First-principles data

When BiIn$_{2}$Ni$_{3}$ (space group P$\bar{6}$m2, #187) is calculated with HSE06, the polycrystalline shear modulus in the Voigt-Reuss-Hill approximation is 47.32 GPa, the Young's modulus E in the Hill approximation is 124.2 GPa, the elastic stiffness coefficient c$_{11}$ is 169.7 GPa, the elastic stiffness coefficient c$_{12}$ is 87.51 GPa, the elastic stiffness coefficient c$_{13}$ is 65.45 GPa and the elastic stiffness coefficient c$_{33}$ is 216.5 GPa. We ran r²SCAN on CrLu$_{2}$O$_{6}$ (space group I$\bar{4}$2m, #121) (remark: without LO-TO splitting) and found that its maximum zone-center phonon frequency (no LO-TO splitting) is 981 cm^-1. When TiSi$_{3}$C$_{4}$ (space group P3m1, #156) (+2.4% strain applied along the [0001] axis) is calculated with PBEsol, the strain energy per atom is 8.102 meV atom⁻¹ and the uniaxial stress (tension positive) is 9.887 GPa. When BeCu2SnTe4 (space group I-4) (-0.8% uniaxial strain along [100]) is calculated with MACE-MPA-0 (machine-learned potential), the strain energy per atom is 0.208 meV atom⁻¹ and the uniaxial stress (tension positive) is -0.299 GPa. We ran r²SCAN on BaThF6 (space group Fm-3m) and found that its formation energy per atom is -4.24 eV atom⁻¹. When GeSiC$_{2}$ (space group R3m, #160) (15 GPa) is calculated with r²SCAN, the volume is 10.8 Å³ per atom. When AlCuPdRh (space group F$\bar{4}$3m, #216) ((111) biaxial strain, ε = +3%) is calculated with HSE06, the volume is 13.8 Å³ per atom. We ran PBEsol on Al$_{4}$Li$_{4}$Si$_{3}$Ge (space group P$\bar{4}$3m, #215) and found that its formation energy per atom is -0.24 eV atom⁻¹. When NiAgBi4 (space group P4/mmm) is calculated with PBEsol (remark: without LO-TO splitting), the maximum zone-center phonon frequency (no LO-TO splitting) is 116 cm^-1. We ran LDA on GaBaSi (space group P$\bar{6}$m2, #187) and found that its calculated E$_{gap}$ is 0.00 eV. We ran TM on Ag2CdSiSTe3 (space group Cm) (remark: doubtful) and found that its conduction-band effective mass is 0.17 m_e. We ran r2SCAN+D3(BJ)-ATM on Zn$_{2}$CdMgS$_{4}$ (space group Amm2, #38) and found that its static dielectric constant is 8.0. When SnGeO$_{4}$ (space group I4$_{1}$md, #109) is calculated with r2SCAN+D3(BJ) (remark: doubtful: it includes the strain energy of another functional's geometry), the formation energy per atom is -1.85 eV atom⁻¹. When alpha-WP$_{2}$ is calculated with BEEF-vdW, the average DOS within approximately ±0.2 eV of the Fermi level is 0.306 states/eV per atom. When ScHf2Cu3 (space group P4/mmm) is calculated with r2SCAN+SOC, the average DOS within approximately ±0.2 eV of the Fermi level is 1.159 states/eV per atom. We ran PBEsol on Ag3Al5 (space group P-6m2) and found that its lowest optical phonon frequency at Γ (imaginary shown as negative) is 34.38 cm^-1, its phonon contribution to the basal-plane electrical resistivity at 300 K is 9.714 uOhm cm, its c-axis resistivity due to electron-phonon scattering at 300 K is 12.39 uOhm cm, its λ$_{e}$-ph is 0.439 and its average distance an electron travels between collisions at 300 K is 11.43 nm.